First-principles data

Formula & Symmetry & System & Functional & Remark & Result \\
\hline
cubic CaLi6Cl8 & Fm-3m, no. 225 & - & MACE-MPA-0 (machine-learned potential) & without LO-TO splitting & highest-frequency Γ mode without LO–TO splitting 369 cm⁻¹ \\
MgCdPI & P3m1 & +1% biaxial strain in the (0001) plane, other dimensions held & PBE+D3(BJ) & - & lowest zone-centre optic mode frequency (negative when imaginary) 33.87 cm⁻¹ \\
monoclinic Al2GaScN4 & Pm, no. 6 & - & GGA-PBEsol & - & smallest first-neighbour distance of aluminum 1.879 angstrom; longest Al bond length in the first coordination shell 1.943 angstrom \\
cubic Ti2CaBaO6 & Fm-3m, no. 225 & - & LAK & - & theoretical band gap 2.4 eV \\
HfTa3 & Cmmm & -1.5% uniaxial strain along [001] & GGA-PBE & - & N(E) within ~0.2 eV of EF 1.477 states/eV per atom \\
InGa6As2Sb5 & R3m & - & SevenNet-l3i5 (machine-learned potential) & - & volume per atom 29 Å³ per atom \\
orthorhombic NbTaAsP & Pmm2, no. 25 & biaxial ε∥ = -1.5%, (001) plane & revTPSS & doubtful & N(E) within ~0.2 eV of EF 0.127 states/eV per atom \\
tetragonal barium manganese arsenide & I4/mmm, no. 139 & - & HSE06 & - & magnetic moment 0.0 μ_B/atom \\